DFT results

At the PBE0-D3(BJ)//ωB97X-D3(BJ) level, the gas-phase dissociative electron attachment e⁻ + AlMe3(AsH3) → AlMe2(AsH3) + CH3⁻ (remark: not checked against measurements) shows a thermochemical threshold at 0 K of 3.46 eV.
According to r2SCAN + spin-orbit coupling + Boltzmann transport with a constant mean free path, YCoGa$_{5}$ (P4/mmm) (at the r2SCAN equilibrium geometry) (remark: not checked against measurements) has a relative resistivity change in a transverse magnetic field (orbital effect, averaged over three axes, B times mean free path of 100 T nm) of 1.4 %, a relative resistivity change in a transverse magnetic field (orbital effect, averaged over three axes, B times mean free path of 1000 T nm) of 41 %, a longitudinal orbital MR ratio [ρ(B) − ρ(0)]/ρ(0) at Bℓ = 100 T nm, three-axis mean of 0.40 % and a longitudinal orbital MR ratio [ρ(B) − ρ(0)]/ρ(0) at Bℓ = 1000 T nm, three-axis mean of 9.4 %.
According to ωB97M-V/SMD//B3LYP-D4, hydrolytic cleavage of the silicon–oxygen bond of the SiO$_{2}$ model compound Si(OH)$_{2}$F-OSiH$_{3}$ facilitated by aqueous HF (3 additional explicit water molecules, 1 M etchant, associative mechanism) (remark: this method missed its lab check) has an electronic energy of the product complex relative to the isolated reactants of -27.1 kJ/mol.
According to r2SCAN with semicore states, a Ga atom (bonded to 4 O at 1.82 to 1.92 Å) in amorphous InGaO_x (In/Ga = 1/1) (sample 2, generated by quenching, no defect introduced) (remark: such values missed their lab check; a learned potential made the glass) has a ⁷¹Ga QCC (C_Q) of 19.7 MHz.
According to optB88-vdW//rev-vdW-DF2, the reaction HCl* + O* → OH* + Cl* on Ni/Si-terminated NiSi(111) precovered with 10.4 O per nm² (supercell area of 1.16 nm²) (remark: the same calculation in rev-vdW-DF2 missed its lab check on clean surfaces' barriers; the surface itself rearranges; the layer rearranges into a lower form than its reference; an adsorbed state may be short-lived; the layer has a lower arrangement that the search missed; the layer rearranges into a higher form than its reference, and a lower one may exist; the search may have missed a lower arrangement of the layer; may include a further rebuilding of the surface; the top lies below the separated reactants or products) has a reverse barrier height, E$_{b}$,rev, from products at infinite separation on the surface of 0.37 eV.
According to harmonic transition-state theory on rev-vdW-DF2, the reaction of adsorbed Al(CH$_{3}$)$_{2}$BrCl with adsorbed TiBr$_{3}$ to give adsorbed Ti(CH$_{3}$)Br$_{3}$ and adsorbed Al(CH$_{3}$)BrCl on Al-terminated γ-TiAl(110) (remark: this method missed its lab check on barriers; only an estimate, as no saddle converged; further bonds break past the saddle) has a log10 of the forward rate constant in site⁻¹ s⁻¹ at 200 °C and unit coverages of 3.4, a log10 of the forward rate constant in site⁻¹ s⁻¹ at 300 °C and unit coverages of 4.8, a log10 of the forward rate constant in site⁻¹ s⁻¹ at 400 °C and unit coverages of 5.8 and a log₁₀(k_−1/s⁻¹), reverse step, per site with θ = 1 for each reacting adsorbate, T = 300 °C of 1.4.
According to CCSD(T)//ωB97X-D3(BJ), gaseous Fe(CO)2 (name: dicarbonyliron) (remark: not checked against measurements; spin-contaminated; a ground state's spin is unsure) has an AEA of 0.84 eV.
At the DFT-HSE06 level, substitutional Cr on the Si site (CrSi) in α-quartz SiO$_{2}$ (P3$_{2}$21) (charge -2, spin 2, about C2 symmetry, nucleus: O with 1 Si at 1.55 Å and 1 Cr at 1.97 Å, 1.97 Å from the atom with the most spin, mean of 2 alike) shows a ¹⁷O Fermi contact term of -0.90 MHz, an electron–nuclear dipolar coupling constant T for ¹⁷O (A∥ = A$_{iso}$ + 2T) of -0.87 MHz, a C$_{Q}$(¹⁷O) of -2.41 MHz, a η$_{Q}$ of 0.57, a Voronoi spin population of the atom of 0.063 electrons and a local p-channel spin population (PAW-sphere projection) of 0.016 electrons.
According to HSE06 on r2SCAN geometries, a Zn atom (bonded to 4 O; 3.91 Å from the defect) at interstitial H (charge -1; as H on metal; nearest metals Zn at 1.7 Å, Zn at 1.8 Å, Ga at 3.3 Å, In at 3.5 Å and In at 3.6 Å) in amorphous InGaZnO4 of low density (5.24 g/cm³) (remark: such values missed their lab check; a learned potential made the glass; usually not the lowest form at this charge; includes a lasting rearrangement of the glass) has a C_Q(⁶⁷Zn) of -32.9 MHz.
At the harmonic transition-state theory on r2SCAN+rVV10//rev-vdW-DF2 level, the elementary step *SiBrCl → *SiBr + *Cl on the Si/Ti-terminated (131) facet of TiSi$_{2}$ (C54 structure, a < b < c) (remark: the same calculation in rev-vdW-DF2 missed its lab check on barriers) shows a log10 k$_{fwd}$ (s⁻¹) at 200 °C of 9.0, a log10 k$_{fwd}$ (s⁻¹) at 300 °C of 9.9 and a log10 k$_{fwd}$ (s⁻¹) at 400 °C of 10.6.
At the DFT-PBEsol level, the band of the rock of NH2 bonded to two Si (one mode per cell) at the reacting site after the step N-H* + MoCl5 → N-MoCl4* + HCl on NH$_{2}$/NH-terminated β-Si$_{3}$N$_{4}$(0001) (6.0 NH$_{2}$ nm⁻², 6.0 NH nm⁻²) (1.5 nm² surface cell) (remark: such values missed their lab check in r2SCAN+rVV10; the product may have lower forms; less sure, as it couples to atoms that were held) shows a harmonic frequency of 786 cm^-1.
At the HISS level, interstitial O near the interface of amorphous SiO$_{2}$ on amorphous InGaZnO$_{4}$ (model 2) (in a-InGaZnO$_{4}$, 1.1 Å from interface 2, bonded to 2 In + 1 Zn for q = +2 and 2 In + 1 Zn for q = -2) (remark: one site in one model; the defect moves or rebonds away from this site; the same calculation in HSE06 missed its lab check) shows a disproportionation energy U_eff for 2 D^q → D^(q+1) + D^(q−1), q = +1 of 0.76 eV.
According to r2SCAN+rVV10, Pca2₁ ZrO$_{2}$ with 3.12% Pb on cation sites, compensated by vacancies on 1.56% of O sites (stress-free, one Zr$_{31}$PbO$_{63}$ SQS, homogeneous ferroelectric reversal, oxygen shifting across the cation planes via the Pbcm phase) has an average anion displacement relative to the cations of 0.683 Å and an anion effective charge Z$_{eff}$ averaged over its displacement of -2.05 e.
According to rev-vdW-DF2, Pb_Se in free-standing monolayer 2H-WSe$_{2}$ (remark: such values missed their lab check) has a trap level E$_{t}$ − E$_{v}$ (-/2-) of 2.06 eV, a trap depth E$_{c}$ − E$_{t}$ (-/2-) of -0.46 eV and a Fermi-level position of the -1/-2 charge-state transition, with the vacuum level as zero of -3.26 eV.
According to B2GP-PLYP-D3(BJ)//ωB97X-D3(BJ), the gas-phase DEA channel Mo(CO)₂(NO) + e⁻ → Mo(CO)₂ + NO⁻ (remark: not checked against measurements; spin-contaminated; a ground state's spin is unsure) has a thermochemical threshold at 0 K of 2.52 eV.
According to DFT-HSE06, substitutional In on the Hf site (InHf) in monoclinic HfO$_{2}$ (P2$_{1}$/c) (charge +1, spin 1, about C1 symmetry, nucleus: O with 3 Hf at 2.04 to 2.16 Å, 2.65 Å from the atom with the most spin) (remark: a lower, rearranged state exists) has a smallest-magnitude principal value of the ¹⁷O hyperfine tensor of 0.24 MHz, a ¹⁷O principal hyperfine coupling constant (middle by magnitude) of 0.51 MHz, a largest-magnitude principal value of the ¹⁷O hyperfine tensor of -21.6 MHz and an A$_{iso}$^core(¹⁷O) of 6.17 MHz.
At the PBE0-D3(BJ)//ωB97X-D3(BJ) level, the reaction AlBrI$_{2}$(g) + e⁻ → AlI$_{2}$⁺(g) + Br⁻(g) + e⁻ (remark: not checked against measurements) shows a thermochemical threshold at 0 K of 8.04 eV.
According to r2SCAN with semicore states, a Zn atom (bonded to 4 O at 1.94 to 2.07 Å) in amorphous In-Ga-Zn oxide (In:Ga:Zn = 1:1:4) (defect-free, quenched sample 3) (remark: such values missed their lab check; a learned potential made the glass) has a C_Q(⁶⁷Zn) of -19.5 MHz.
At the r2SCAN ΔSCF on r2SCAN+rVV10 geometries level, a C atom (bonded to 3 H and C) of intact adsorbed Si(nPr)Cl3 on clean TiN(100) surface (areal coverage of 0.86 per square nanometer) (remark: not checked against measurements; at best metastable, as a reacted form is lower; a bond of the surface opens) shows an initial-state part of the C 1s shift (relative to C bonded to 3 H and C in gaseous Si(nPr)Cl3, after adding the adsorbate-free surface's work function) of -0.50 eV.
At the r2SCAN-D4//ωB97X-D3(BJ) level, the gas-phase dissociation CF3O → CF3 + O (parent molecule: trifluoromethoxy radical) (remark: not checked against measurements) shows a ΔE$_{diss}$(0 K) of 4.24 eV.
According to rev-vdW-DF2, O_Ni in δ-Ni$_{2}$Si(100) (Ni-terminated, 4.4 Å below the surface) (unit cell with b < a < c, O leaves the site during geometry optimization) has a signed vertical distance of O above the clean slab's top atoms of -4.41 Å, an off-center displacement of O of 1.45 Å, a distance from the oxygen atom to its nearest silicon neighbor of 1.74 Å, a distance from the oxygen atom to its nearest nickel neighbor of 2.06 Å, a QTAIM charge of O of -1.52 e and a maximum host-atom displacement of 0.31 Å.
According to DFT-r2SCAN, an O atom (bonded to 2 In and 2 Zn at 1.96 to 2.18 Å) in a-In–Ga–Zn–O with cation ratio In:Ga:Zn = 5:1:3 (sample 1, generated by quenching, no defect introduced) (remark: such values missed their lab check; a learned potential made the glass) has a NQCC C_Q for ¹⁷O of -2.40 MHz and an asymmetry parameter η of the electric field gradient tensor of 0.82.
At the DFT-r2SCAN level, substitutional Y on the Ge site (YGe) in rutile GeO$_{2}$ (P4$_{2}$/mnm) (charge state -1) shows a distance between Y and its 2 nearest O neighbours of 2.11 Å and an interatomic distance r(Y–O) to the 3rd through 6th closest O atoms of 2.14 Å.
At the r2SCAN with half a core hole level, an O atom (neighbours Zn at 1.99 Å (which has 4 O), Ga at 2.03 Å (5 O), In at 2.13 Å (5 O), In at 2.15 Å (5 O)) in a-In–Ga–Zn–O with cation ratio In:Ga:Zn = 2:1:1 (quenched structure 1, no defects, broadening of 1 eV, energy axis shifted so the ZnO peak matches experiment) (remark: such values missed their lab check; a learned potential made the glass) shows an O K-edge XANES onset energy at σ = 0.25 Mb of 531.99 eV, a spectral centroid E$_{c}$ of the oxygen K-edge absorption in the range 528 to 548 eV of 538.75 eV, an E$_{peak}$ (O K-edge XAS, peak 1 of 4) of 534.6 eV, an energy of the 2nd of 4 peaks in the O K-edge XANES of 539.1 eV, an energy of the 3rd of 4 absorption maxima at the oxygen K edge of 541.4 eV and an O K-edge XAS peak position (4th of 4 peaks) of 546.5 eV.